compound, symmetry, functional, result
FeIr3, "Pm-3m, No. 221", BEEF-vdW, electronic density of states near the Fermi level (within about 0.4 eV) 1.116 states/eV per atom; maximum spin magnetic moment on a single atom 2.706 μ_B
TaWSi4, "P4/nmm, No. 129", DFT-PBEsol, electronic density of states near the Fermi level (within about 0.4 eV) 0.212 states/eV per atom